First-principles data

Ti2Pt3 (space group C2/m) | GGA-PBEsol (remark: without LO-TO splitting) | highest optical phonon frequency at Γ 285 1/cm
GaLi$_{2}$ScTe$_{4}$ (space group I-4) | HSE06 | calculated band gap E$_{g}$ 2.23 eV